DFT results

We ran GGA-PBE on HfSeI2 (C2/m) and found that its ρ is 5.01 g cm⁻³, its energy above the convex hull of competing phases is 13 meV per atom and its cohesive energy is 3.97 eV/atom. When LiFeSe2 (I-42d) is calculated with r²SCAN, the ρ is 3.98 g cm⁻³ and the cohesive energy is 3.62 eV/atom. When Sc2Pd6H (P4/mmm) is calculated with r²SCAN, the ρ is 9.49 g cm⁻³, the energy above the convex hull of competing phases is -27 meV per atom, the cohesive energy is 4.69 eV/atom and the DOS(E_F) is 0.20 per eV per atom. When Li3Pt2Bi2 (P-4m2) is calculated with r2SCAN+rVV10, the ρ is 10.58 g cm⁻³, the energy above the convex hull of competing phases is 8 meV per atom, the cohesive energy is 3.68 eV/atom and the DOS(E_F) is 0.37 per eV per atom. When BaLa2ZnO5 (I4/mcm) is calculated with r²SCAN, the ρ is 6.74 g cm⁻³, the energy above the convex hull of competing phases is -18 meV per atom and the cohesive energy is 5.91 eV/atom. When YBiTe (P4/nmm) is calculated with optB86b-vdW, the ρ is 7.99 g cm⁻³, the energy above the convex hull of competing phases is -34 meV per atom and the DOS(E_F) is 0.19 per eV per atom. We ran r2SCAN+rVV10 on YBiN2 (R-3m) and found that its ρ is 8.68 g cm⁻³ and its cohesive energy is 4.77 eV/atom. We ran GGA-PBEsol on Li2Pd3PtH2 (P4/mmm) and found that its ρ is 10.28 g cm⁻³ and its DOS(E_F) is 0.46 per eV per atom. When Cs2KSc3Zr2S10 (Cm) is calculated with r2SCAN+rVV10, the ρ is 3.22 g cm⁻³, the energy above the convex hull of competing phases is 8 meV per atom and the cohesive energy is 5.21 eV/atom. We ran r²SCAN on ThSnTe (P4/nmm) and found that its ρ is 8.84 g cm⁻³, its energy above the convex hull of competing phases is -124 meV per atom, its cohesive energy is 4.96 eV/atom and its DOS(E_F) is 0.21 per eV per atom. We ran r²SCAN on ThSiSe (I4/mmm) and found that its ρ is 7.92 g cm⁻³, its energy above the convex hull of competing phases is -19 meV per atom, its cohesive energy is 5.73 eV/atom and its DOS(E_F) is 0.13 per eV per atom. In the lab, ThSiSe (tetragonal, P4/nmm) shows a density of 7.99 g/cm³ (X-ray density). When LaZnPO (R-3m) is calculated with r²SCAN, the ρ is 5.64 g cm⁻³, the energy above the convex hull of competing phases is -110 meV per atom and the cohesive energy is 5.00 eV/atom. When ScIrSi2 (Pnma) is calculated with r²SCAN, the ρ is 8.00 g cm⁻³, the energy above the convex hull of competing phases is 6 meV per atom, the cohesive energy is 6.06 eV/atom and the DOS(E_F) is 0.15 per eV per atom. We ran r2SCAN+rVV10 on CsBiF6 (R-3) and found that its ρ is 5.34 g cm⁻³, its energy above the convex hull of competing phases is -123 meV per atom and its cohesive energy is 3.53 eV/atom. When Li3LaAs2 (P-3m1) is calculated with r2SCAN+rVV10, the ρ is 4.49 g cm⁻³, the energy above the convex hull of competing phases is -22 meV per atom and the cohesive energy is 3.71 eV/atom. When LaTl2 (P6/mmm) is calculated with r²SCAN, the ρ is 10.24 g cm⁻³, the cohesive energy is 3.10 eV/atom and the DOS(E_F) is 0.768 per eV per atom. When IrBiAs (P2_1/c) is calculated with r²SCAN, the ρ is 12.44 g cm⁻³, the energy above the convex hull of competing phases is -25 meV per atom and the cohesive energy is 4.42 eV/atom. When Tb2Pd2In (P4/mbm) is calculated with r²SCAN, the ρ is 9.74 g cm⁻³, the energy above the convex hull of competing phases is -17 meV per atom and the DOS(E_F) is 0.47 per eV per atom. When Tl5Se2Cl (P4/ncc) is calculated with r2SCAN+rVV10, the ρ is 8.61 g cm⁻³, the energy above the convex hull of competing phases is -12 meV per atom and the cohesive energy is 2.94 eV/atom. When AgBiTi2O6 (Cm) is calculated with r²SCAN, the ρ is 7.02 g cm⁻³, the energy above the convex hull of competing phases is 40 meV per atom and the cohesive energy is 5.48 eV/atom. When Li2CdF4 (Cmmm) is calculated with r²SCAN, the ρ is 3.98 g cm⁻³ and the energy above the convex hull of competing phases is 68 meV per atom. When Li4Mg2GaAl (P-4m2) is calculated with GGA-PBE, the ρ is 2.02 g cm⁻³, the energy above the convex hull of competing phases is 11 meV per atom, the cohesive energy is 2.12 eV/atom and the DOS(E_F) is 0.29 per eV per atom. When YGaGeO5 (Pbam) is calculated with r²SCAN, the ρ is 5.86 g cm⁻³, the energy above the convex hull of competing phases is 10 meV per atom and the cohesive energy is 5.73 eV/atom. We ran r²SCAN on Li2Pt2B (P4/mbm) and found that its ρ is 10.16 g cm⁻³, its energy above the convex hull of competing phases is -78 meV per atom, its cohesive energy is 4.78 eV/atom and its DOS(E_F) is 0.17 per eV per atom. We ran r²SCAN on Li4CaSb2 (P6_3/mmc) and found that its ρ is 3.35 g cm⁻³, its energy above the convex hull of competing phases is 54 meV per atom and its cohesive energy is 2.77 eV/atom. We ran r²SCAN on KOsInH6 (F-43m) and found that its ρ is 6.35 g cm⁻³ and its energy above the convex hull of competing phases is 136 meV per atom. When Li4BaZn (Cmcm) is calculated with r²SCAN, the ρ is 2.45 g cm⁻³ and the cohesive energy is 1.66 eV/atom. When CaYPd4Au2 (Pmm2) is calculated with r²SCAN, the ρ is 10.80 g cm⁻³, the energy above the convex hull of competing phases is 64 meV per atom, the cohesive energy is 4.40 eV/atom and the DOS(E_F) is 0.31 per eV per atom. When Cu2As3P (P-1) is calculated with r²SCAN, the ρ is 5.70 g cm⁻³ and the cohesive energy is 3.33 eV/atom. We ran r2SCAN+rVV10 on Cs3SbO4 (I-43m) and found that its ρ is 4.87 g cm⁻³, its energy above the convex hull of competing phases is 105 meV per atom and its cohesive energy is 3.73 eV/atom. We ran r²SCAN on RuOsB2 (Imm2) and found that its ρ is 12.74 g cm⁻³, its energy above the convex hull of competing phases is -6 meV per atom, its cohesive energy is 6.98 eV/atom and its DOS(E_F) is 0.24 per eV per atom. When pyrite FeS2 is calculated with r²SCAN, the ρ is 5.05 g cm⁻³, the energy above the convex hull of competing phases is 11 meV per atom and the cohesive energy is 4.03 eV/atom. Measurements on it find a density of 5.02 g/cm³ (pyrite, specific gravity) and a cohesive energy of 1152.1 kJ/mol (298 K).